| formula | system | method | remark | core-level N 1s binding energy (from the Fermi level, calibrated to one measured line) [eV] |
|---|---|---|---|---|
| pristine Cu(111) | N atom (bonded to 2 C and Si, and to Cu of the surface) of intact adsorbed SiH2(NEt2)2, surface coverage 0.67 nm⁻² | PBEsol ΔSCF on r2SCAN+rVV10 geometries | its lab check passed, but had no case like this | 398.74 |